DFT results

monoclinic In6S2Se3 in C2/m, monoclinic by HSE06 -> density of states within about 0.4 eV of the Fermi energy 0.175 states/eV per atom
IrPtSi in F-43m, Bi substituting for Si, 1 in 8 by r2SCAN -> density of states within about 0.4 eV of the Fermi energy 0.302 states/eV per atom
cubic AlCuPtRh in F-43m, cubic by r2SCAN -> density of states within about 0.4 eV of the Fermi energy 0.388 states/eV per atom
Hf2GaC in R3m, neutral Hf vacancy (site 2 of 2), 28-atom cell by MS1 -> density of states within about 0.4 eV of the Fermi energy 0.425 states/eV per atom
monoclinic HfTa5W6 in C2/m, monoclinic, neutral N at an interstitial site (N_i), 24-atom host supercell by PBEsol -> density of states within about 0.4 eV of the Fermi energy 0.686 states/eV per atom
rhombohedral Co4Cu2Ni in R3m, rhombohedral, Ir on the Co site (IrCo) (next to 6 Co, 3 Cu and 3 Ni), with 6.25% iridium by EV93 -> density of states within about 0.4 eV of the Fermi energy 0.949 states/eV per atom, spin polarization around the Fermi energy -63.53 %, total spin moment m_s of the cell 28.18 μ_B, maximum site-projected spin moment 1.737 μ_B
Hf3Ti2Se10 in P-3m1 by rVV10 -> density of states within about 0.4 eV of the Fermi energy 0.280 states/eV per atom
tetragonal GaRuV in I4mm, tetragonal, W on the vanadium site (W_V), substitution level 1/9 by PBEsol -> density of states within about 0.4 eV of the Fermi energy 0.613 states/eV per atom
hexagonal RhRu3 in P-6m2, hexagonal, Ag on the Ru site (AgRu) (site 3 of 5), with 2.78% silver by r2SCAN -> density of states within about 0.4 eV of the Fermi energy 0.938 states/eV per atom
orthorhombic ordered BiSbSe0.5Te2.5 in Imm2, orthorhombic by r2SCAN -> density of states within about 0.4 eV of the Fermi energy 0.540 states/eV per atom
Sr2AlIn in Cm by PBEsol -> density of states within about 0.4 eV of the Fermi energy 0.728 states/eV per atom
orthorhombic BiO8Sc2W in Cmmm, orthorhombic by HSE06 -> density of states within about 0.4 eV of the Fermi energy 0.099 states/eV per atom
tetragonal HfRh6Sb in P4/mmm, tetragonal by BEEF-vdW -> density of states within about 0.4 eV of the Fermi energy 0.749 states/eV per atom
hexagonal Hf5Si3 in P63/mcm, hexagonal by BEEF-vdW -> density of states within about 0.4 eV of the Fermi energy 0.506 states/eV per atom
tetragonal B2Mo3 in P4/mbm, tetragonal, Mg on the Mo site (MgMo) (6-fold site), with 16.7% magnesium by AM05 -> density of states within about 0.4 eV of the Fermi energy 0.354 states/eV per atom
trigonal AlTi in P3m1, trigonal, neutral Al self-interstitial (Al_i), 40-atom host supercell by HSE06 -> density of states within about 0.4 eV of the Fermi energy 0.589 states/eV per atom
monoclinic Al3C3Hf4Ta2 in C2/c, monoclinic, neutral Hf vacancy (VHf) (site 1 of 2), 24-atom host supercell by HSE06 -> density of states within about 0.4 eV of the Fermi energy 0.329 states/eV per atom
orthorhombic ordered Sn0.5Si3.5Ge3C in Imm2, orthorhombic, neutral Si on the Ge site (SiGe) (site 1 of 3), 32-atom host supercell by r2SCAN -> density of states within about 0.4 eV of the Fermi energy 0.158 states/eV per atom
orthorhombic Mo5TaW3 in Imm2, orthorhombic by TM -> density of states within about 0.4 eV of the Fermi energy 0.474 states/eV per atom
cubic CaIn5O8 in F-43m, cubic, Zn on the In site (ZnIn) (4-fold site), substitution level 1/20 by r2SCAN+SOC (remark: doubtful: the k-mesh, or the interpolation on it, may be too coarse) -> density of states within about 0.4 eV of the Fermi energy 0.080 states/eV per atom
LaW2Si2C in P4/mmm, Bi substituting for Si, 1 in 8 by HSE06 -> density of states within about 0.4 eV of the Fermi energy 0.319 states/eV per atom
Mg5In in Cmmm, neutral In-on-Mg antisite (site 3 of 3), 36-atom cell by SCAN -> density of states within about 0.4 eV of the Fermi energy 0.414 states/eV per atom
tetragonal In2Pd5Sc in I4/mmm, tetragonal, neutral In vacancy (VIn), 32-atom host supercell by SCAN+rVV10 -> density of states within about 0.4 eV of the Fermi energy 0.370 states/eV per atom
cubic AsCu3S4 in P-43m, cubic, Pd on the Cu site (PdCu), with 16.7% palladium by PBEsol -> density of states within about 0.4 eV of the Fermi energy 0.453 states/eV per atom
cubic NiPtScSn in F-43m, cubic, Zr on the Sc site (ZrSc), substitution level 1/8 by HSE06 -> density of states within about 0.4 eV of the Fermi energy 0.387 states/eV per atom
rhombohedral Ba3MgSe8Y3 in R-3m, rhombohedral by HSE12s -> density of states within about 0.4 eV of the Fermi energy 0.203 states/eV per atom
tetragonal Ni15PdPt16 in I4/mmm, tetragonal by r2SCAN -> density of states within about 0.4 eV of the Fermi energy 1.040 states/eV per atom, spin polarization around the Fermi energy -56.99 %, maximum site-projected spin moment 0.992 μ_B
orthorhombic OPdSc3 in Cmcm, orthorhombic, neutral Sc vacancy (VSc) (15-fold site), 30-atom host supercell by PBEsol -> density of states within about 0.4 eV of the Fermi energy 0.811 states/eV per atom
hexagonal Pd5Pt in P-6m2, hexagonal by r2SCAN -> density of states within about 0.4 eV of the Fermi energy 1.770 states/eV per atom
monoclinic Hf2Sb4Ta3 in Cm, monoclinic by r2SCAN -> density of states within about 0.4 eV of the Fermi energy 0.556 states/eV per atom, enthalpy of mixing ΔH_mix from the I4/m end members Hf5Sb4 and Ta5Sb4 49.12 meV/atom
Zr2Ti3CrN6 in P-1, Pb substituting for Zr, 1 in 4 by r2SCAN -> density of states within about 0.4 eV of the Fermi energy 0.355 states/eV per atom, spin polarization around the Fermi energy -14.27 %, total spin moment m_s of the cell 3.974 μ_B, maximum site-projected spin moment 2.414 μ_B
orthorhombic AgLa4Pt3 in Pmm2, orthorhombic, Pb on the Ag site (PbAg), substitution level 1/4 by r2SCAN+rVV10 -> density of states within about 0.4 eV of the Fermi energy 0.732 states/eV per atom